DFT-HSE06 gives YRh2NiB [P4/mmm] an enthalpy of formation of -0.89 eV atom⁻¹.